Computed values

| crystal | symmetry | case | functional | result |
|---|---|---|---|---|
| Sr2MgIr2 | C2/c | 193Ir Mössbauer spectrum | r2SCAN meta-GGA | isomer shift against Ir metal (Ir) 1.68 mm/s |
| ZnFe2AsO4 | C2/c | - | r²SCAN+U | volume 11.4 Å³ per atom |
| Rb2LaScSe4 | P2/m, monoclinic | - | r²SCAN+rVV10 | quadrupole coupling size (Sc) 5.29 MHz; highest NQR line (Sc) 1.09 MHz |
| CsAg2GaF6 | R-3, rhombohedral | - | r2SCAN meta-GGA | mean Bader basin volume (Cs) 34.7 Å³; mean Bader basin volume (Ag) 21.3 Å³; mean Bader basin volume (Ga) 6.5 Å³; mean Bader basin volume (F) 14.4 Å³ |